First-principles data

orthorhombic Mg4AuBi (Pmc21) by r2SCAN => mean Bader basin volume (Mg) 7.9 Å³, mean Bader basin volume (Au) 50.5 Å³, mean Bader basin volume (Bi) 52.9 Å³
tetragonal SrYAg (I4mm) by r2SCAN => elastic constant (C11) 64.3 GPa, elastic constant (C12) 19.0 GPa, elastic constant (C13) 22.7 GPa, elastic constant (C33) 58.8 GPa, elastic constant (C44) 17.9 GPa, elastic constant (C66) 19.7 GPa
orthorhombic LiLaPu2N4 (Cmcm) by HSE06 => theoretical band gap 0.29 eV
orthorhombic Ti3Ta2MoB4 (Amm2) by r2SCAN => reflectance (450 nm) 49 %, reflectance (550 nm) 53 %, reflectance (633 nm) 54 %, reflectance (650 nm) 53 %
triclinic C22H24O16Pr2 (P-1) by r²SCAN+rVV10 => elastic constant (C11) 46.7 GPa, elastic constant (C12) 6.6 GPa, elastic constant (C13) 12.5 GPa, elastic constant (C22) 32.5 GPa, elastic constant (C23) 17.1 GPa, elastic constant (C33) 75.5 GPa
La4Rh3Bi8 (P-4m2) by r²SCAN+rVV10 => plasma frequency 3.32 eV, rms Fermi velocity 4.08 ×10⁵ m/s, resistivity times mean free path 20.8 ×10⁻¹⁶ Ω m², lowest plasma frequency 1.22 eV, highest plasma frequency 3.98 eV, resistivity times mean free path along best axis 14.8 ×10⁻¹⁶ Ω m²
Ni2TiGa (P63/mmc) by r2SCAN => nearest neighbours (Ni–Ni) 2.34 Å, nearest neighbours (Ni–Ga) 2.42 Å, nearest neighbours (Ni–Ti) 2.44 Å
CsAg2AuTe2 (C2/m) by r²SCAN+rVV10 => energy of formation -0.43 eV per atom
Mg6Rh2Pd (P-3m1) by r2SCAN => colour CIELAB (L*) 77, colour CIELAB (a*) 6, colour CIELAB (b*) 2, colour CIELAB (C*) 6
ZrSn2 (Fddd) by r2SCAN => mean Bader charge (Zr) 1.24 e, mean Bader charge (Sn) -0.62 e
MnPd8Zn2 (C2/m) by r2SCAN => elastic constant (C11) 251 GPa, elastic constant (C12) 141 GPa, elastic constant (C13) 100 GPa, elastic constant (C22) 208 GPa, elastic constant (C23) 141 GPa, elastic constant (C33) 253 GPa
orthorhombic BaGa2 (Imma) by r2SCAN => interband ε2 (0.5 eV) 28, interband ε2 (0.75 eV) 22, interband ε2 (1 eV) 18, interband ε2 (1.25 eV) 24, interband ε2 (1.5 eV) 33, interband ε2 (2 eV) 31
ZrCoCu (Cmcm) by r2SCAN => elastic constant (C11) 228 GPa, elastic constant (C12) 131 GPa, elastic constant (C13) 146 GPa, elastic constant (C22) 235 GPa, elastic constant (C23) 122 GPa, elastic constant (C33) 222 GPa
tetragonal Sr2Pd3AuZn4 (P-4m2) by r2SCAN => absorption of a small sphere in water (400 to 700 nm) 30 μm²/μm³, absorption of a small sphere in water (700 to 1350 nm) 3.8 μm²/μm³
tetragonal YZrSn (P4/nmm) by r2SCAN => permittivity at 633 nm (ε1) 7.5, permittivity at 633 nm (ε2) 18
monoclinic KAgAlF6 (C2) by r2SCAN => other spins edge below the valence band top 0.33 eV, other spins edge above the conduction band bottom 4.38 eV
monoclinic AgAu2Zn6 (C2/m) by r2SCAN => reflectance (450 nm) 63 %, reflectance (550 nm) 78 %, reflectance (633 nm) 82 %, reflectance (650 nm) 82 %
orthorhombic Fe5B6 (Cmmm) by r2SCAN => mean Bader charge (Fe) 0.58 e, mean Bader charge (B) -0.48 e
tetragonal TiV2Ni9 (P4/mmm) by r2SCAN => volume 11.1 Å³ per atom
orthorhombic Dy2CuGe6 (Amm2) by r2SCAN => electrons per atom (filled shells, Dy 5d) 2.3, band centre from the Fermi level (filled shells, Dy 5d) -2.99 eV, electrons per atom (filled shells, Cu 3d) 9.7, band centre from the Fermi level (filled shells, Cu 3d) -4.45 eV, electrons per atom (filled shells, Ge 4s) 1.4, band centre from the Fermi level (filled shells, Ge 4s) -8.86 eV
hexagonal ZrTiAl (P63/mmc) by r2SCAN => colour CIELAB (L*) 77, colour CIELAB (a*) 0.00, colour CIELAB (b*) 1, colour CIELAB (C*) 1
orthorhombic Sc6PdAl5 (Cmmm) by r2SCAN => nearest neighbours (Sc–Pd) 2.88 Å, nearest neighbours (Sc–Al) 2.90 Å
hexagonal Nb2Fe3Ge (P63/mmc) by r2SCAN => field gradient Vzz (Ge) -2.89 ×10²¹ V/m², field gradient's asymmetry (Ge) 0.00, quadrupole coupling size (Ge) 13.7 MHz, highest NQR line (Ge) 2.28 MHz
tetragonal Mg2InSn2 (P4/mbm) by r2SCAN => unscreened plasma energy of free electrons 6.03 eV, least unscreened plasma energy over polarisations 4.50 eV, lowest plasmon 12.21 eV, plasmonic quality −ε1/ε2 at 633 nm 0.74, sunlight absorbed by an opaque piece 23 %, daylight through a 10 nm film 11 %